formula, case, method, remark, result
"Si–O bond-breaking reaction with two HF in aqueous etching of SiO₂, modeled by the Si(OSiH₃)₂(OH)-OH cluster", "1 M pre-complexed etchant, +3 explicit H2O, associative route", B3LYP-D4/C-PCM, this method missed its lab check, free energy difference at 25 °C between the two points that fix the ωB97M-V barrier (upper minus lower) 66.8 kJ mol⁻¹
gallium monophosphide, "Te replacing P neighboring interstitial H, charge +1, spin 1/2, about Cs symmetry, nucleus: Ga with 3 P at 2.32 to 2.36 Å, 1 H at 2.61 Å and 1 Te at 2.66 Å, 3.69 Å from the atom with the most spin", PBEsol on HSE06 geometries, this charge is never the stable one; the isotropic part lacks core polarization, ⁶⁹Ga isotropic hyperfine coupling 307 MHz; ⁶⁹Ga anisotropic hyperfine parameter b (A∥ = a + 2b) 9.37 MHz
β-Si₃N₄(0001) surface terminated with 6.0 NH₂ and 6.0 NH per nm², "band of the symmetric N-H stretch of weakly hydrogen-bonded NH2 bonded to Hf and Si (the higher in wavenumber of 2 such; one mode per cell) at the reacting site after the step N-HfCl2(NH2)* + NH3 → N-HfCl(NH2)2* + HCl (earlier: HfCl4 binds at N-H and loses Cl as HCl, then NH3 replaces the grafted group's Cl with NH2, releasing HCl), 1.5 nm² supercell", rev-vdW-DF2, not checked against measurements; the product may have lower forms, out-of-plane IR intensity per cell 0.7 km/mol
NHN* dissociation to NH* + N* at the (100) surface of rhodium, -, optB88-vdW//rev-vdW-DF2, the same calculation in rev-vdW-DF2 missed its lab check, transition-state energy relative to the adsorbed reactant 0.79 eV
short-circuited TiN(111)/Hf₀.₅Zr₀.₅O₂(001)/TiN(111) capacitor with a polar Pca2_1 film and Ti-terminated electrodes, "8 cation planes thick, ordered alloy, at +1% biaxial strain, rock-salt TiN strained to fit the film, abrupt single-domain model, polarization counted from cubic fluorite", r2SCAN+rVV10, the same calculation in HSE06 missed its lab check, n-type Schottky barrier with polarisation pointing away from the interface 0.80 eV; electron Schottky barrier height with polarization pointing toward the interface 0.69 eV; hole barrier Φh at the interface with negative bound polarization charge 3.81 eV; Φp (P pointing toward the interface) 3.91 eV
Ir(111) surface with a 1/4 ML (2×2) oxygen overlayer in fcc hollow sites, "C atom (in C3CoNO4; bonded to O and Co) of reacted Co(CO)3(NO) (split into C2CoNO3 (on Ir) and CO (on Ir and O)), surface concentration Γ = 0.98 nm⁻²", PBEsol ΔSCF on r2SCAN+rVV10 geometries, "its lab check passed, but had no case like this; other products may be lower", C 1s core-level binding energy relative to EF (calibrated against one experimental peak) 286.09 eV
gas-phase dissociative ionization e⁻ + SbCl3(PMe3) → SbCl2(PMe3) + Cl⁺ + 2 e⁻, -, r2SCAN-D4//ωB97X-D3(BJ), not checked against measurements, reaction threshold energy from thermochemistry at 0 K 16.38 eV
"Ir/o-ZrO₂/Ir stack in short circuit ((001)-oriented Pca2_1 film, (110)-oriented metal)", "8 cation planes thick, fcc Ir strained to fit the film, abrupt single-domain model, polarization counted from cubic fluorite, polarized from bottom to top, with one O moved from the film's outermost layer into the electrode at the bottom interface, one per 80 Å², neutral cell, planes counted from the interface that the polarization points away from", r2SCAN+rVV10, not checked against measurements, energy shift of the bands in cation layer 1 upon defect formation (EF set to zero) 0.00 eV; energy shift of the bands in cation layer 2 upon defect formation (EF set to zero) -0.05 eV; energy shift of the bands in cation layer 3 upon defect formation (EF set to zero) -0.03 eV; energy shift of the bands in cation layer 4 upon defect formation (EF set to zero) -0.02 eV; energy shift of the bands in cation layer 5 upon defect formation (EF set to zero) -0.02 eV; energy shift of the bands in cation layer 6 upon defect formation (EF set to zero) -0.01 eV
amorphous InZnO_x (In/Zn = 1/5), "O atom (bonded to 2 In and 2 Zn; 3.30 Å from the defect) at an O vacancy holding two H (charge +2; as one H on metal and a hydroxyl; the missing O was bonded to 2 In and 2 Zn; nearest metals Zn at 1.8 Å, In at 2.4 Å, In at 2.4 Å, Zn at 2.8 Å and Zn at 3.6 Å)", r²SCAN, "not checked against measurements; a learned potential made the glass; without the cell's charged background, about 0.2 eV higher per unit of positive charge; with the core hole its sign may differ", initial-state ΔBE(O 1s) vs. the O mean in the defect-free film 0.24 eV; initial-state O 1s core-level shift (CLS) from the same atom's binding energy in the pristine structure 0.08 eV
α-cristobalite SiO₂(101) surface with 4.9 single silanols/nm², "etch step (*NH)2(*O)SiF + HF(g) + HF(g) → (*NH)2SiF2 + *OH + HF(g) (HF breaking the Si-O back bond, with a second HF as the proton's relay; NH in place of two of the site's O neighbours), 1.63 nm² supercell", HSE06-D3(BJ)//r2SCAN+rVV10 with a CCSD(T) cluster correction, r2SCAN+rVV10 missed its lab check on barriers; a higher saddle may lie on the way; the saddle covers only a later part of the step; the saddle covers only part of the step, backward barrier from the surface-bound products 1.40 eV
loss of the acetylacetonate ligand from Al(acac)(CH₃)* giving Al(CH₃)* + acac* on Pt(111), acac: acetylacetonate, harmonic transition-state theory on optB88-vdW//rev-vdW-DF2, the same calculation in rev-vdW-DF2 missed its lab check on barriers; DFT didn't follow the whole path, "log10(kf/s⁻¹) at 200 °C -2.0; log10(kf/s⁻¹) at 300 °C 0.7; log10(kf/s⁻¹) at 400 °C 2.7; log10 of the site-normalized backward rate constant in s⁻¹ at unit coverages, 300 °C 12.3"
amorphous InGaO_x (In/Ga = 3/1), "O atom (bonded to 3 In and 1 Ga at 1.90 to 2.39 Å), non-defective cell, melt-quench realization 8", LAK on r2SCAN geometries, such values missed their lab check; a learned potential made the glass, ¹⁷O quadrupole coupling C_Q (eQV_zz/h) 2.27 MHz
monoclinic (P21/c) Hf0.75Zr0.25O2 with Ge on 3.12% of the cation sites, "stress-free, one quasi-random Hf23Zr8GeO64 cell", HSE, not checked against measurements, average high-frequency dielectric constant ε∞ 4.32
the reaction Mo(CO)6* → Mo(CO)5* + CO* on Mo/N-terminated β-Mo2N(001), -, harmonic transition-state theory on rev-vdW-DF2, "this method missed its lab check on barriers; only an estimate, as no saddle converged", "log10(kf/s⁻¹) at 200 °C 9.3; log10(kf/s⁻¹) at 300 °C 9.9; log10(kf/s⁻¹) at 400 °C 10.4; log10 of the site-normalized backward rate constant in s⁻¹ at unit coverages, 300 °C -3.9; log10 of the fraction of gas-phase collisions with the surface that lead to reaction at 300 °C 0.0"
Ga transport along the (101̄2)/[12̄10] symmetric tilt grain boundary in hexagonal close-packed Ru, -, GGA-PBEsol, the same calculation in r2SCAN missed its lab check, segregation energy referenced to the solute's lowest-energy site in bulk Ru (negative values favor segregation) -0.66 eV
amorphous InZnO_x (In/Zn = 5/1), "In atom (neighbours O at 2.10, 2.16, 2.16, 2.21, 2.22 and 2.35 Å; nearest metal In at 2.95 Å; 2.31 Å from the defect) at an O vacancy (charge +2; the missing O was bonded to 4 In; nearest metals In at 2.3 Å, In at 2.7 Å, In at 2.7 Å, In at 2.9 Å and In at 3.5 Å)", HSE06 ΔSCF on r2SCAN geometries, "not checked against measurements; a learned potential made the glass; includes a lasting rearrangement of the glass; without the cell's charged background, about 0.2 eV higher per unit of positive charge", In 3d BE shift vs. mean In BE of the defect-free film 0.05 eV
first transition state for cleavage of the Zr–O bond in the ZrO₂ cluster model Zr(OH)₃-OZr(OH)₃ by HF₂⁻ in aqueous solution, "4 further explicit waters, etchant at 1 mol/L, a path on which the metal first binds the new group; at this point: Zr-F forms", B3LYP-D4/C-PCM, -, distance between the central Zr and the leaving O 2.180 Å; magnitude of the imaginary frequency ν‡ 67 cm-1; interatomic distance r(Zr-F) for the developing bond 2.665 Å; entering group–reaction centre–leaving group angle 78 degrees
gas-phase dissociative electron capture by Mg(OH)[MeC(NMe)2] yielding Mg(OH)⁻ and neutral MeC(NMe)2, "Me-amd: N,N'-dimethylacetamidinato", CCSD(T)//ωB97X-D3(BJ), not checked against measurements, reaction threshold energy from thermochemistry at 0 K 3.26 eV
"adsorbed SiF₃ on tetragonal WSi₂(112) (Si termination, Si precoverage 14.5 nm⁻²)", 1.24 nm² surface supercell, optB88-vdW//rev-vdW-DF2, the same calculation in rev-vdW-DF2 missed its lab check on clean surfaces; an adsorbed state may be short-lived; the search may have missed a lower arrangement of the layer, "formation energy E_f with respect to gaseous HF, SiH₄ and H₂ -4.90 eV; adsorption energy relative to that on the clean surface (positive = destabilized) -0.05 eV"
amorphous InGaZnO_x (In/Ga/Zn molar ratio 1/3/6), "O atom (bonded to 1 Ga and 2 Zn; 3.70 Å from the defect) at interstitial H (charge +1; as a hydroxyl; nearest metals Zn at 2.2 Å, Zn at 2.4 Å, Ga at 2.4 Å, In at 2.7 Å and Zn at 2.8 Å)", r²SCAN, such values missed their lab check; a learned potential made the glass, ¹⁷O quadrupole coupling C_Q (eQV_zz/h) 4.02 MHz; asymmetry parameter of the nuclear quadrupole interaction 0.35
Si vacancy near the interface of HfO₂/SiO₂ on Si₀.₇₅Ge₀.₂₅(001) strained in-plane to Si, "d = 1.6 Å from interface 4 into Si₀.₇₅Ge₀.₂₅, bottom (001) face of Si₀.₇₅Ge₀.₂₅ facing SiO₂, 4-fold Si coordination", HISS, one site in one model; includes a wider rearrangement of the stack; not converged with the cell's size; the same calculation in HSE06 missed its lab check, "spacing of the (q/q−1) and (q+1/q) charge transition levels, U_eff = ε(q/q−1) − ε(q+1/q), at q = -1 0.63 eV"
dissociation of adsorbed Ti(CH₃)Cl₃ into Ti(CH₂)Cl₃* and H* on Al-terminated Al₃Ti(110) bearing 7.1 CH₃ per nm², 1.4 nm² surface supercell, optB88-vdW//rev-vdW-DF2, "the same calculation in rev-vdW-DF2 missed its lab check on clean surfaces' barriers; the layer has a lower arrangement that the search missed; the layer rearranges into a higher form than its reference, and a lower one may exist; the search may have missed a lower arrangement of the layer; the layer is metastable; a lower path may have been missed", apparent activation energy relative to the gas-phase reactant 1.62 eV
hydroxylated MgO (111) facet (initially 13.1 bridging OH/nm²) at a surface uptake of 1.1 HCl/nm², surface unit cell of 0.92 nm², r2SCAN+rVV10, from a provisional projection, "mean ICOHP of the intact O–Mg back bonds before modification, for surface O bonded to 1 H of the added atoms -1.52 eV; avg. ICOHP (O–Mg back bonds, intact), after modification, surface O bound to 1 added H -0.86 eV"
bare W(110), "surface W atom (bonded to 10 W, and to Cl and Ti of the adsorbate; 0.1 Å above the adsorbate-free surface's top heavy atom; one of 3 alike) beside the adsorbed product of the step TiCl4 → TiCl3* + Cl*, coverage 0.88 per nm²", PBEsol ΔSCF on r2SCAN+rVV10 geometries, "its lab check passed, but had no case like this; the product may have lower forms", W 4f7/2 core-level binding energy relative to EF (calibrated against one experimental peak) 31.31 eV; W 4f7/2 binding energy shift relative to the substrate peak -0.08 eV